{"compound": "H2 as a molecular interstitial in a low-density model of amorphous InGaZnO4 at 5.24 g/cm³", "system": "mean across sites adjacent to voids", "method": "HSE06 hybrid DFT", "remark": "a learned potential made the glass; not checked against measurements", "lowest reaction barrier for forming a metal–hydrogen bond and a hydroxyl from H2 in a single step at charge 0 [eV]": 0.53, "lowest single-jump migration energy Em of H2 (charge 0) [eV]": 0.91}